First-principles data

## an O vacancy with Mg in place of Hf beside it near the interface of amorphous HfO2 on amorphous In2O3, 0.0 Å into the amorphous HfO2 from interface 1
HISS results
remark: one site in one model; the same calculation in HSE06 missed its lab check
transition level above valence band of amorphous In2O3 (+2/0): 1.91 eV